First-principles data

When Fe substituting for V in VPt2S6 [P-3m1] (1 in 4) is calculated with rVV10, the substitution energy is 1.8 eV.
When Pb substituting for Ge in LaPtGeSi [P21/m] (1 in 8) is calculated with HSE06, the substitution energy is 1.0 eV.
When S-site Te (TeS) in BaMgS2O8 [R-3, #148] (1 out of 8) is calculated with r2SCAN+D3(BJ), the substitution energy is 4.1 eV.
We ran PBEsol on Y-site Dy (Dy_Y) in yttrium vanadate [I41/amd, #141] (1 out of 6) and found that its substitution energy is 0.6 eV.
We ran r²SCAN on Co-site Al (AlCo) in WCo [P63/mmc, #194] (1 out of 18) and found that its substitution energy is -0.4 eV.
We ran MACE-MPA-0 (machine-learned potential) on Mo-site Ta (TaMo) (site 2 of 2) in Mo2AlC [R3m, #160] (1 out of 14) and found that its substitution energy is -0.9 eV.
We ran r2SCAN+D3(BJ) on Y-site Bi (BiY) in YTaN2 [Pnma, #62] (1 out of 8) and found that its substitution energy is 6.8 eV.
We ran PBEsol on Pd-site Ag (AgPd) (4-fold site) in Sr2PtPd3Si4 [C222, #21] (1 out of 9) and found that its substitution energy is 1.3 eV.
When Cu-site Sn (SnCu) in stannite CZGeSe (1 out of 8) is calculated with r²SCAN, the substitution energy is 2.1 eV.
When Y-site In (InY) in strontium yttrate [Fd-3m, #227] (1 out of 8) is calculated with r²SCAN, the substitution energy is 5.3 eV.
We ran PBEsol on Cd substituting for Ag in Cs2AgNbS4 [P-1] (1 in 4) (remark: doubtful: it relaxed to a cell whose proportions differ from the given one's by over 8%) and found that its substitution energy is 0.9 eV.
We ran r²SCAN on As-site P (PAs) in Ta4InC2As [P-6m2, #187] (1 out of 4) and found that its substitution energy is -0.7 eV.
We ran PBEsol on In-site Cd (CdIn) in In2GaBSb4 [Pmm2, #25] (1 out of 8) and found that its substitution energy is 0.2 eV.
When As-site Ta (TaAs) (6-fold site) in diarsenic triselenide [C2/m, #12] (1 out of 12) is calculated with r2SCAN+D3(BJ), the substitution energy is -1.0 eV.
When Mn substituting for Fe in L12 FePd3 [Pm-3m] (1 in 8) is calculated with PET-OMat-S (machine-learned potential), the substitution energy is -0.6 eV.
When Al-site Sn (SnAl) in Co2AlSi2 [P-3m1, #164] (1 out of 9) is calculated with rVV10 (remark: doubtful: it includes the strain energy of another functional's geometry), the substitution energy is 2.3 eV.